Calculations on a neutral vacancy on the Se sublattice (3-fold site) in Te3Se4 (C2/m) (supercell size: 35 atoms, chemical potential limit: Te-rich) with rev-vdW-DF2 (remark: doubtful: it includes the strain energy of another functional's geometry) yield an E_f of 1.36 eV. Calculations on Ti6V6MnCu2 (Fmmm) with PBEsol yield a longitudinal wave speed cL in a polycrystal of 6.078 km s⁻¹, a polycrystalline transverse sound velocity of 2.871 km s⁻¹ and a Debye temperature from elastic wave velocities of 401.0 K. Calculations on the YScPd (10-10) surface (P-62m) (12.2 Å thin film) with r2SCAN yield a specific surface energy of 1.26 J m-2. With PBEsol, we obtain for a Cr atom occupying a Ni lattice site (site 1 of 2) in Ni3GeS4 (I-42m) (sublattice concentration 1/12) a lattice parameter a of 5.092 Å, a c of 10.17 Å, a ⟨dNN⟩ (dopant site, 4-fold coordination) of 2.242 Å and a change in average atomic volume of 0.992 %. With r2SCAN, we obtain for Mn2Pd6Ag (C2/m) (remark: not the ground state) a density of states N(E) averaged over approximately EF ± 0.2 eV of 0.460 states/eV per atom, a DOS spin polarization near EF of -20.72 % and a largest on-site spin moment of 4.329 μB. With r2SCAN, we obtain for an I atom occupying a Te lattice site (site 3 of 3) in CdZn3SeTe3 (R3m) (sublattice concentration 1/12) a substitution energy of 1.41 eV. With PBEsol, we obtain for neutral Cu on the Ag site in AgCu2 (Fd-3m) (supercell size: 48 atoms, chemical potential limit: Cu-rich) an E_f of 0.62 eV. Calculations on Lu substituting for Y in Y2Pt9Sb (P4/mmm) (1 in 4) with r2SCAN+SOC yield a density of states N(E) averaged over approximately EF ± 0.4 eV of 0.482 states/eV per atom. Calculations on In2Ga2Al2AsSb5 (P1) with SCAN (remark: doubtful: it includes the strain energy of another functional's geometry) yield a Ga4Al2AsSb5–In4Al2AsSb5 mixing energy (C2 endmembers as reference) of 8.910 meV per atom. With r2SCAN, we obtain for YAuO2 (P63/mmc) an E_f of -2.50 eV atom⁻¹. With PBEsol, we obtain for a neutral vacancy on the La sublattice in La2Ni2Sn (P4/mbm) (30-atom supercell, elemental reference states) an E_f of 3.51 eV. Calculations on the (100) surface of MnCo4Ni4 (I4/mmm) (3.7 Å film) with HSE06 (remark: doubtful) yield a work function φ of 4.09 eV. Calculations on Ta2NbO6 (P42/mnm) with r2SCAN+D3(BJ) yield a mean atomic volume of 11.7 Å³/atom. Calculations on a Ga atom occupying a Nb lattice site in wolframite indium niobate (sublattice concentration 1/4) with SCAN+rVV10 yield a calculated largest eigenvalue gap in the neighborhood of the Fermi level of 2.829 eV and a calculated HOMO-LUMO energy gap ΔEHL of 0.705 eV. Calculations on a neutral native Cs interstitial in CsPdO6I (P312) (27-atom supercell) with r2SCAN yield a largest displacement of a host atom of 0.575 Å. Calculations on the monoclinic ruthenium tetraphosphide (010) surface (11.6 Å thin film) with HSEsol yield a calculated VBM–CBM gap of 0.94 eV. In the lab, bulk RuP4 (r, CdP4 type, P21/c) shows a band gap of 0.38 eV (powder, 300 to 500 K, thermal gap, twice the resistivity activation energy, resistivity vs temperature). Calculations on a W atom occupying a Lu lattice site in zircon lutetium orthovanadate (with 25% tungsten) with rev-vdW-DF2+U yield a total magnetic moment per cell of 2.999 μB and a largest on-site spin moment of 1.825 μB. Calculations on a Lu atom occupying a Sc lattice site in K2ScRuO6 (Fm-3m) (sublattice concentration 1/4) with r2SCAN+SOC yield a substitution energy of 0.03 eV. Calculations on α-niobium dioxide (I41/a) with PBEsol yield a calculated largest eigenvalue gap in the neighborhood of the Fermi level of 0.403 eV and a calculated HOMO-LUMO energy gap ΔEHL of 0.403 eV. As measured, it has a band gap of 0.88 eV. Calculations on a neutral vacancy on the Si sublattice (site 2 of 3) in La2Rh3AlSi4 (P-4m2) (30-atom supercell, elemental reference states) with WC (remark: doubtful: it includes the strain energy of another functional's geometry) yield an E_f of 2.23 eV. Calculations on the (010) surface of TiSi (Cmcm) (9.3 Å film) with r2SCAN yield a work function φ of 3.49 eV. Calculations on HfNb2CN2 (I4mm) with HISS yield a density of states N(E) averaged over approximately EF ± 0.4 eV of 0.203 states/eV per atom. Calculations on CuNi2AlTe4 (I-4) with LDA yield a density of states N(E) averaged over approximately EF ± 0.4 eV of 0.760 states/eV per atom. With PBEsol, we obtain for the Pt2SnBi (001) surface (Pmmn) (14.8 Å thin film) a specific surface energy of 0.65 J m-2. With PBEsol, we obtain for Hf2TiCrN4 (I-4m2) a lowest zone-center optical phonon frequency (negative if imaginary) of 103.6 cm^-1. Calculations on Na substituting for Al in purple plague (AuAl2) (Fm-3m) (1 in 32) with r2SCAN (remark: doubtful) yield a substitution energy of 1.25 eV. With HSE06, we obtain for a neutral Ti interstitial in Ti2MoC2Si (P-6m2) (48-atom cell, from the pure elements) (remark: doubtful: it includes the strain energy of another functional's geometry) an E_f of 0.60 eV. With r2SCAN, we obtain for the La3In2Ga (10-10) surface (P-3m1) (18.8 Å thin film) a specific surface energy of 0.90 J m-2. Calculations on the cubic dysprosium dihydride (110) surface (3.7 Å thin film) with PBEsol yield a separation of the film's two opposite outermost atomic planes of 2.046 Å and a minimum nearest-neighbour distance of 2.175 Å. With r2SCAN, we obtain for Zr3Zn2O (P4132) a density of states N(E) averaged over approximately EF ± 0.4 eV of 0.740 states/eV per atom. With PBEsol, we obtain for a Li atom occupying a Mg lattice site in Mg3RhPd2Ga3 (P-62m) (sublattice concentration 1/9) a substitution energy of 0.22 eV. Calculations on TaRu2 (I41/amd) with HSE06 (remark: doubtful: it includes the strain energy of another functional's geometry) yield an E_f of -0.34 eV atom⁻¹.